DFT results

Within r²SCAN, Zr₃GeN₂(101̄0) [No. 194] is found to have an E_surf of 1.59 J m-2.
Within r2SCAN+rVV10, Ti₂PbSrTl₄S₈(110) [No. 3] (another cut) is found to have an E_surf of 0.34 J m-2.
The (11-22) surface of Mg6GaGe2 [P-62m] was studied in r²SCAN, where its E_surf equals 0.79 J m-2.
The (10-10) surface of LiAlP2S6 [P-31c] was studied in r2SCAN+rVV10, where its E_surf equals 0.44 J m-2.
ZnNa₄O₃(001) [No. 9] was studied in r²SCAN, where its E_surf equals 0.63 J m-2.
The (11-20) surface of MgBeMn2Ga3AlMo3O16 [P3m1] was studied in r²SCAN, where its E_surf equals 1.44 J m-2.
Within r²SCAN, In₄BeSe₇(101) [No. 5] is found to have an E_surf of 0.38 J m-2.
Within r²SCAN, the (20-21) surface of Y2BiGaO5 [P-6m2] is found to have an E_surf of 0.94 J m-2.
Within r²SCAN, the (130) surface of RhIrO4 [Cmmm] is found to have an E_surf of 1.88 J m-2.
Pb₅In₄Ca(100) [No. 123] was studied in r²SCAN, where its E_surf equals 0.42 J m-2.
Within r²SCAN, the (111) surface of Zr4O5N2 [Aea2] is found to have an E_surf of 1.07 J m-2.
SiCO₄(001) [No. 82] was studied in r2SCAN+rVV10 (remark: may be polar), where its E_surf equals 1.14 J m-2.
The (01-18) surface of BiAsTeSeS [R3m] was studied in r2SCAN+rVV10 (remark: perhaps lowered by a distortion), where its E_surf equals 0.27 J m-2.
CoTiB(213̄1) [No. 189] (no spin) was studied in r²SCAN, where its E_surf equals 3.24 J m-2.
The (110) surface plane of platinum digermanide (PtGe₂) [No. 58] was studied in r²SCAN, where its E_surf equals 0.99 J m-2.
The (116) surface of Zn2Al2SnAs4Se [I-4m2] was studied in r²SCAN, where its E_surf equals 0.67 J m-2.
Within r2SCAN+rVV10, the (2-1-13) surface of (SF3)(BF4) [R3] is found to have an E_surf of 0.16 J m-2.
Within r²SCAN, Co₂Fe₇(101̄0) [No. 164] is found to have an E_surf of 2.77 J m-2.
Within r²SCAN, the (101) surface of LaCrOS2 [Pnma] (remark: may be polar) is found to have an E_surf of 1.32 J m-2.
Within GGA-PBEsol, Be₃Ru₂Ge(110) [No. 123] is found to have an E_surf of 1.76 J m-2.
WBeN₂(101̄0) [No. 186] was studied in r2SCAN+rVV10, where its E_surf equals 2.83 J m-2.
The (101̄2) surface plane of stannous oxide (SnO) [No. 159] was studied in r2SCAN+rVV10, where its E_surf equals 0.53 J m-2.
Within r2SCAN+rVV10, YCa₂Sr₆O₉(21̄1̄6) [No. 148] is found to have an E_surf of 0.62 J m-2.
Within r²SCAN, In₇ZnAg₂(211) [No. 139] is found to have an E_surf of 0.52 J m-2.